[LDA] LaYW₂N₆ [Amm2, #38]: mixing energy relative to YWN₃ and LaWN₃ in the Cmcm structure = 17.95 meV atom⁻¹